DFT-PBEsol run on α-cristobalite SiO2(101) with 4.9 single silanols per nm², band of the Si-O stretch of OH bonded to Hf and Si (one mode per cell) at the reacting site after the step O-HfCl2(OH)* + H2O → O-HfCl(OH)2* + HCl (earlier: HfCl4 binds at O-H and loses Cl as HCl, then H2O replaces the grafted group's Cl with OH, releasing HCl), 1.6 nm² cell (remark: such values missed their lab check in r2SCAN+rVV10; the product may have lower forms) finished: harmonic wavenumber = 822 cm-1